Y3In3GaAlN8 (C222) / revTPSS (remark: doubtful: it includes the strain energy of another functional's geometry) / formation energy referenced to the C222 phases of Y3In4AlN8 and Y3Ga4AlN8 25.42 meV per atom